{"formula": "BH3 adsorbed on the amorphous Al2O3 surface carrying 7.2 OH per square nanometre", "case": "intact molecule, surface coverage 0.90 nm^-2", "xc": "ωB97M-V//r2SCAN+rVV10", "remark": "not checked against measurements; one small patch, and a learned potential made the glass; the surface is metastable, as it has a lower form; a bond of the surface opens", "E(adsorbate/surface) − E(surface) − ½E(B2H6) [eV]": -0.74}
{"formula": "AlCl3 on bare silicon(111), (2×2) with adatoms and rest atoms", "case": "intact molecule, surface coverage 0.65 nm^-2", "xc": "rev-vdW-DF2//r2SCAN+rVV10", "remark": "the same calculation in r2SCAN+rVV10 missed its lab check", "E(adsorbate/surface) − E(surface) − ½E(Al2Cl6) [eV]": -1.20}
{"formula": "O/Nb(110)", "case": "1.6 O/nm², most stable site", "xc": "r2SCAN+rVV10 on rescaled rev-vdW-DF2 geometries", "remark": "the same calculation in rev-vdW-DF2 missed its lab check on pure metals", "adsorption energy Ead of oxygen with μ_O = E(H2O) − E(H2) (gas-phase molecules, Ead < 0 exothermic) [eV]": -2.70}
{"formula": "clean GaN(11-20)", "case": "reaction InCH3(g) → InCH3* (adsorption of a growth species), 1.14 nm² cell", "xc": "RPBE//r2SCAN+rVV10", "remark": "not checked against measurements; includes a rearrangement of the surface", "energy change on adsorption ΔE [eV]": -1.21}
{"formula": "surface-bound O atom on the Si-terminated CoSi2(111) slab", "case": "2.0 O/nm², most stable site", "xc": "r2SCAN+rVV10 on rescaled rev-vdW-DF2 geometries", "remark": "the same calculation in rev-vdW-DF2 missed its lab check on pure metals; the thin clean slab is slightly more stable with its upper planes slid", "adsorption energy Ead of oxygen with μ_O = E(H2O) − E(H2) (gas-phase molecules, Ead < 0 exothermic) [eV]": -0.14}
{"formula": "AlCl3 adsorbed on β-Si3N4(0001) with 6.0 OH and 6.0 NH per nm²", "case": "coverage 0.67 per nm², intact", "xc": "r2SCAN+rVV10", "remark": "not checked against measurements; the surface is metastable, as it has a lower form; a bond of the surface opens", "E(adsorbate/surface) − E(surface) − ½E(Al2Cl6) [eV]": -1.50}
{"formula": "AlCl3 adsorbed on the amorphous HfO2 surface carrying 6.7 OH per square nanometre", "case": "intact molecule, surface coverage 0.84 nm^-2", "xc": "rev-vdW-DF2//r2SCAN+rVV10", "remark": "not checked against measurements; one small patch, and a learned potential made the glass; a bond of the surface opens", "E(adsorbate/surface) − E(surface) − ½E(Al2Cl6) [eV]": -2.01}
{"formula": "AlCl3 adsorbed on zinc-blende ZnS(110), with one H2S for each top Zn, a third of them split into SH and H", "case": "intact molecule, surface coverage 0.82 nm^-2", "xc": "RPBE-D3//r2SCAN+rVV10", "remark": "not checked against measurements", "E(adsorbate/surface) − E(surface) − ½E(Al2Cl6) [eV]": -0.86}
{"formula": "AlMe3 adsorbed on α-cristobalite SiO2(101) with 4.9 Cl per nm²", "case": "intact molecule, surface coverage 0.61 nm^-2", "xc": "r2SCAN+rVV10", "remark": "not checked against measurements; at best metastable, as a reacted form is lower in r2SCAN+rVV10", "energy of adsorption from one-half of an isolated hexamethyldialuminum molecule [eV]": 0.15}
{"formula": "one H2O molecule on free-standing graphene with a divacancy", "xc": "rev-vdW-DF2 on r2SCAN+rVV10 geometries", "remark": "r2SCAN+rVV10 missed its lab check on the few such cases measured; the molecule can also react with the sheet", "E(physisorbed system) − E(clean surface) − E(free adsorbate) [eV]": -0.141}
{"formula": "N/Cu(111)", "case": "2.0 N/nm², most stable site", "xc": "rev-vdW-DF2", "remark": "this method missed its lab check on pure metals", "N chemisorption energy (gas ref. NH3 − 3/2 H2, exothermic negative) [eV]": 2.20}
{"formula": "H-passivated AlN(0001)", "case": "reaction GaCl(g) → GaCl* (adsorption of a growth species), H coverage of 3/4 monolayer, surface supercell of 1.00 nm²", "xc": "ωB97M-V//r2SCAN+rVV10", "remark": "not checked against measurements; includes a rearrangement of the surface; other bonds change too", "energy change on adsorption ΔE [eV]": -2.54}
{"formula": "BH3 adsorbate on a substrate-free MoS2 monolayer", "case": "intact molecule, surface coverage 0.72 nm^-2", "xc": "r2SCAN+rVV10", "remark": "not checked against measurements", "E(adsorbate/surface) − E(surface) − ½E(B2H6) [eV]": 0.28}
{"formula": "atomic carbon adsorbed on the Co–Si-terminated (100) surface of CoSi", "case": "1.3 C/nm², most stable site", "xc": "BEEF-vdW on rescaled rev-vdW-DF2 geometries", "remark": "the same calculation in rev-vdW-DF2 missed its lab check on pure metals; the clean slab may be magnetic", "ΔE_ads(C) vs. CH4(g) − 2 H2(g) (< 0 exothermic) [eV]": 2.78}
{"formula": "one N2 molecule on free-standing monolayer h-BN with a six-atom hole (one ring) whose 6 rim atoms each carry one H", "xc": "RPBE-D3(0) on r2SCAN+rVV10 geometries", "remark": "r2SCAN+rVV10 missed its lab check on the few such cases measured", "E(physisorbed system) − E(clean surface) − E(free adsorbate) [eV]": -0.111}
{"formula": "AlMe3 adsorbed on Ge(100)-(2×1), with one SH and one H on each dimer, and every SH on the same side of the row", "case": "coverage 0.78 per nm², intact", "xc": "rev-vdW-DF2//r2SCAN+rVV10", "remark": "not checked against measurements; at best metastable, as a reacted form is lower in r2SCAN+rVV10", "energy of adsorption from one-half of an isolated hexamethyldialuminum molecule [eV]": -0.25}
{"formula": "single helium atom on a suspended single-layer 1H-WS2 membrane with one sulfur atom missing from its upper side", "xc": "RPBE-D3(0) on r2SCAN+rVV10 geometries", "remark": "r2SCAN+rVV10 missed its lab check on the few such cases measured", "adsorption energy (in its physisorption well on the upper side, negative if bound) [eV]": -0.043}
{"formula": "one argon atom on free-standing single-layer hexagonal BN containing a single nitrogen vacancy", "case": "the relaxed defect's two sides differ, and one is called the upper", "xc": "RPBE-D3(0) on r2SCAN+rVV10 geometries", "remark": "r2SCAN+rVV10 missed its lab check on the few such cases measured", "adsorption energy (in its physisorption well on the upper side, negative if bound) [eV]": -0.085}
{"formula": "AlMe2Cl adsorbed on chlorinated rutile TiO2(110), with 2.6 terminal Cl and 2.6 bridging Cl per nm²", "case": "intact molecule, surface coverage 0.87 nm^-2", "xc": "ωB97M-V//r2SCAN+rVV10", "remark": "not checked against measurements; depends on the slab's thickness; at best metastable, as a reacted form is lower in r2SCAN+rVV10", "adsorption energy referenced to half a gas-phase [AlMe2Cl]2 molecule [eV]": -1.03}
{"formula": "AlMe2Cl adsorbed on bare GaP(110)", "case": "coverage 0.80 per nm², intact", "xc": "RPBE-D3//r2SCAN+rVV10", "remark": "the same calculation in r2SCAN+rVV10 missed its lab check", "adsorption energy referenced to half a gas-phase [AlMe2Cl]2 molecule [eV]": -0.91}
{"formula": "AlMe3 adsorbed on 4H-SiC(0001), with one OH on each top Si atom", "case": "intact molecule, surface coverage 1.02 nm^-2", "xc": "rev-vdW-DF2//r2SCAN+rVV10", "remark": "not checked against measurements; an idealized termination", "energy of adsorption from one-half of an isolated hexamethyldialuminum molecule [eV]": -0.20}
{"formula": "atomic O on the ferromagnetic Co(0001) surface", "case": "2.1 O/nm², most stable site", "xc": "rev-vdW-DF2", "remark": "this method missed its lab check on pure metals", "adsorption energy Ead of oxygen with μ_O = E(H2O) − E(H2) (gas-phase molecules, Ead < 0 exothermic) [eV]": -0.37}
{"formula": "atomic silicon adsorbed on the Al–Co-terminated (110) surface of CoAl", "case": "1.5 Si/nm², most stable site", "xc": "BEEF-vdW on rescaled rev-vdW-DF2 geometries", "remark": "the same calculation in rev-vdW-DF2 missed its lab check on pure metals; metastable, as a structure with a displaced host atom lies lower", "adsorption energy (Si taken from solid Si, negative if exothermic) [eV]": -0.36}
{"formula": "AlMe2Cl adsorbed on amorphous Si2N2O with 1.7 NH2, 3.4 OH and 3.4 NH per nm²", "case": "intact molecule, surface coverage 0.85 nm^-2", "xc": "HSE06-D3//r2SCAN+rVV10", "remark": "not checked against measurements; one small patch, and a learned potential made the glass; the surface is metastable, as it has a lower form", "adsorption energy referenced to half a gas-phase [AlMe2Cl]2 molecule [eV]": -0.99}
{"formula": "AlCl3 adsorbed on fluorinated bixbyite In2O3(111), with 3.4 bridging F per nm²", "case": "coverage 0.56 per nm², intact", "xc": "r2SCAN+rVV10 in VASP", "remark": "not checked against measurements; a bond of the surface opens", "E(adsorbate/surface) − E(surface) − ½E(Al2Cl6) [eV]": -2.14}
{"formula": "one Ar atom on freestanding O-doped porous graphene (one C₆ ring removed, O substituting for the 6 rim atoms)", "xc": "RPBE-D3(0) on r2SCAN+rVV10 geometries", "remark": "r2SCAN+rVV10 missed its lab check on the few such cases measured", "E(physisorbed system) − E(clean surface) − E(free adsorbate) [eV]": -0.094}
{"formula": "AlMe3 adsorbed on bare β-Ga2O3(010)", "case": "intact molecule, surface coverage 0.73 nm^-2", "xc": "rev-vdW-DF2//r2SCAN+rVV10", "remark": "not checked against measurements; partly dissociated, with a bond stretched by over 18%; the surface is metastable, as it has a lower form; at best metastable, as a reacted form is lower in r2SCAN+rVV10", "energy of adsorption from one-half of an isolated hexamethyldialuminum molecule [eV]": -1.87}
{"formula": "H/Pt(111)", "case": "2.1 H/nm², most stable site", "xc": "BEEF-vdW on rescaled rev-vdW-DF2 geometries", "remark": "the same calculation in rev-vdW-DF2 missed its lab check on pure metals", "adsorption energy of H relative to ½ H2(g) (negative = exothermic) [eV]": -0.31}
{"formula": "atomic C on the stepped Mo(321) surface", "case": "1.8 C atoms/nm², most stable site", "xc": "r2SCAN+rVV10 on rescaled rev-vdW-DF2 geometries", "remark": "the same calculation in rev-vdW-DF2 missed its lab check on pure metals", "ΔE_ads(C) vs. CH4(g) − 2 H2(g) (< 0 exothermic) [eV]": 1.13}
{"formula": "clean GaAs(001) β2(2×4)", "case": "reaction InCH3(g) → InCH3* (adsorption of a growth species), 2.55 nm² surface cell", "xc": "r2SCAN+rVV10", "remark": "not checked against measurements", "energy change on adsorption ΔE [eV]": -2.05}
{"formula": "AlCl3 on fluorinated wurtzite ZnO(10-10) with 11.9 F/nm²", "case": "intact molecule, surface coverage 0.75 nm^-2", "xc": "HSE06-D3//r2SCAN+rVV10", "remark": "not checked against measurements; the surface is metastable, as it has a lower form; at best metastable, as a reacted form is lower in r2SCAN+rVV10; a bond of the surface opens", "E(adsorbate/surface) − E(surface) − ½E(Al2Cl6) [eV]": -1.44}
{"formula": "AlMe2Cl adsorbed on bare tetragonal SrTiO3(001), TiO2-ended", "case": "intact molecule, surface coverage 0.83 nm^-2", "xc": "HSE06-D3//r2SCAN+rVV10", "remark": "not checked against measurements; partly dissociated, with a bond stretched by over 18%; the real surface's reconstruction is left out; at best metastable, as a reacted form is lower in r2SCAN+rVV10", "adsorption energy referenced to half a gas-phase [AlMe2Cl]2 molecule [eV]": -2.43}